Computed values

1. Ir<sub>4</sub>Sc<sub>3</sub>Zn in No. 123: PBEsol+DMFT at 600 K with a fixed double counting magnetic-ion contribution to the states at the poorer edge of the DMFT gap (0 if there is no gap or a wide band sets it) 0.00 %